Simulation summary

Se substituting for I in NaH4O2I (space group P-1) (1 in 6) was studied in PBEsol+D3, where its net spin moment of the cell equals 1 μB and its largest spin moment on one atom equals 0.604 μB.

Within optB88-vdW, a potassium-on-strontium substitution (K_Sr) in SrH₂O₂ (space group Pnma) (1/8 substitution) is found to have a net spin moment of the cell of 0.988 μB and a largest spin moment on one atom of 0.198 μB.

Within r2SCAN+rVV10, a fluorine-on-oxygen substitution (F_O) (3-fold site) in Na₂CoSnO₄ (space group P2/m) (1/16 substitution) is found to have a net spin moment of the cell of 11.06 μB and a largest spin moment on one atom of 2.496 μB.

A nitrogen-on-oxygen substitution (N_O) (site 4 of 5) in BaSrTa₂O₇ (space group Immm) (1/28 substitution) was studied in DFT-PBEsol, where its net spin moment of the cell equals 1 μB and its largest spin moment on one atom equals 0.549 μB.